Computed values

compound & space group & system & functional & remark & result \\
\hline
aqueous cleavage of the Si-O bond of SiF-O at a corner of the cage Si4O6, whose other corners bear H (a cluster model of SiO2) by water (helped by H3PO4) & - & 3 additional explicit H₂O, etchant at 1 mol L⁻¹, associative reaction path & LC-ωPBE-D3(BJ)/SMD//B3LYP-D4 & this method missed its lab check; the change with temperature is unreliable & log10 of the Eyring rate constant per bond (s⁻¹) at 80 °C and 1 M etchant 6.3; log10 of the Eyring rate constant per bond (s⁻¹) at 160 °C and 1 M etchant 5.5 \\
CuAu-ordered Ga$_{0.5}$Al$_{0.5}$As & - & vanadium-for-gallium substitution, alloy with an ordered atomic arrangement & r2SCAN with HSE06 band edges & this method missed its lab check & q$_{max}$ (stable charge states) 0.00 e; q$_{min}$ (lowest stable charge state) -1 e \\
AlSb:O (F-43m, [O] = 1.1×10²¹ cm⁻³, 6.25% of the Sb sublattice) & - & supercell with periodic neutral dopants, lattice constants from r2SCAN+rVV10 for the undoped host, 3m site, no spin-orbit & LAK on r2SCAN geometries & not checked against measurements; one dopant per cell can't show mixed charge states & number of free carriers per dopant atom in the host bands 0.00 \\
amorphous In-Zn oxide (In:Zn = 1:3) & - & Zn atom (bonded to 4 O and 1 H; to 4 O without the defect; 1.89 Å from the defect) at an O vacancy holding two H (charge 0; as two H on metals; the missing O was bonded to 4 Zn; nearest metals Zn at 1.7 Å, Zn at 2.0 Å, Zn at 2.5 Å, Zn at 3.1 Å and Zn at 3.4 Å) & r2SCAN & such values missed their lab check; a learned potential made the glass; includes a lasting rearrangement of the glass & C_Q(⁶⁷Zn) 9.3 MHz; η$_Q$ 0.32 \\
ZrO$_2$ in the antipolar Pbca structure, dual-substituted on the cation sublattice with 6.25% Al and 6.25% Ta & - & 0% biaxial strain relative to the polar phase's (001) plane, lowest-energy orientation for this phase, one Zr$_{28}$Al$_2$Ta$_2$O$_{64}$ SQS cell & LDA & not checked against measurements & relative energy with respect to the ferroelectric Pca2_1 film 8.0 meV per formula unit \\
cubic Y$_2$O$_3$ & Ia$\bar{3}$ & Ge$_{\mathrm{Y}}$–F$_{\mathrm{O}}$ center, energetically preferred configuration in each charge state & HSE06 & the supercell may bias an open shell's anisotropy; not checked against measurements & lowest of the three principal elastic dipole components, charge -1, Fermi level pinned to the VBM (positive = lattice dilation) 3.2 eV; intermediate principal value of the elastic dipole tensor (positive = expansive) for charge state -1, Fermi level at the VBM 8.7 eV; highest elastic dipole principal value for the defect with charge -1, Fermi level at the top of the valence band (expansion positive) 10.2 eV \\
amorphous In-Ga-O with In:Ga = 1:2 & - & O atom (bonded to 3 Ga; 2.86 Å from the defect) at an O vacancy holding one H (charge +1; as H on metal; the missing O was bonded to 2 In and 1 Ga; nearest metals Ga at 1.7 Å, In at 2.1 Å, In at 2.3 Å, Ga at 3.4 Å and Ga at 3.5 Å) & LAK on r2SCAN geometries & such values missed their lab check; a learned potential made the glass & nuclear quadrupole coupling constant C_Q of ¹⁷O 5.73 MHz \\
amorphous SiO$_2$ surface with 4.1 OH groups per nm² & - & band of the antisymmetric deformation of CH3 bonded to C (2 modes per cell) at the reacting site after the step O-H* + SiMe3(OEt) → O-SiMe2(OEt)* + CH4, slab model with a cell area of 1.5 nm² & r2SCAN+rVV10 & not checked against measurements; one small patch, and a learned potential made the glass; the product may have lower forms & integrated IR absorption intensity per cell, polarised along the surface normal 1.5 km/mol \\